{"formula": "Hg5Se2Te3", "sg": "C2", "case": "+3% biaxial strain in the (001) plane, other dimensions held", "xc": "DFT (PBE)", "average distance from each atom to its closest neighbor [angstrom]": 2.819, "smallest first-neighbour distance of mercury [angstrom]": 2.766, "maximum distance from Hg to its first-shell neighbors [angstrom]": 2.944}
{"formula": "ordered Al₀.₅Ga₀.₅N", "sg": "P3m1, trigonal", "xc": "DFT (PBE)", "lattice parameter a [angstrom]": 3.172, "lattice parameter c [angstrom]": 5.143, "D_calc [g/cc]": 4.623, "average distance from each atom to its closest neighbor [angstrom]": 1.922}
{"formula": "F₇FeMnSr", "sg": "C2, monoclinic", "xc": "r2SCAN meta-GGA", "largest atomic spin magnetic moment [μB]": 4.550}
{"formula": "CO₄Si", "sg": "P2₁, monoclinic", "xc": "WC", "calculated min. direct gap [eV]": 6.366}
{"formula": "ordered Ta₀.₂₅Nb₀.₇₅N", "sg": "C2/m, monoclinic", "xc": "r2SCAN meta-GGA", "lattice parameter a [angstrom]": 10.32, "unit cell dimension b [angstrom]": 3.096, "lattice parameter c [angstrom]": 5.477, "D_calc [g/cc]": 9.915, "average distance from each atom to its closest neighbor [angstrom]": 2.153, "cell angle beta (conventional cell) [degrees]": 99.32}
{"formula": "ReS₃TeW", "sg": "P3m1, trigonal", "xc": "MACE-MPA-0 (machine-learned potential)", "remark": "doubtful: it includes the strain energy of another functional's geometry", "formation energy from the elements [eV atom⁻¹]": -0.34}
{"formula": "MoVSSe3", "sg": "P3m1", "case": "-2% biaxial strain in the (0001) plane", "xc": "PBE+D3(BJ)", "lattice parameter a [angstrom]": 3.184, "lattice parameter c [angstrom]": 12.45, "D_calc [g/cc]": 6.317, "average distance from each atom to its closest neighbor [angstrom]": 2.444, "smallest first-neighbour distance of vanadium [angstrom]": 2.324, "maximum distance from V to its first-shell neighbors [angstrom]": 2.481}
{"formula": "ordered W₀.₅Mo₀.₅Te₂", "sg": "P-6m2, hexagonal", "case": "-2.25% biaxial strain in (0001), no Poisson relaxation", "xc": "rev-vdW-DF2", "softest optical mode frequency at q = 0 (negative if unstable) [cm⁻¹]": 26.90}